Simulation summary

With r2SCAN+rVV10, we obtain for one He atom in Al2O3 in non-crystalline form (energetically preferred site in one glass model, centered 2.5 Å from the nearest atom of the unperturbed network, closest approach He–O at 2.53 Å, guest at rest) (remark: a learned potential made the glass) a Bader atomic charge Q(He) of -0.03 e, a displacement of the most displaced atom of the amorphous host of 0.04 Å and a strain energy of the glass network of 0.01 eV.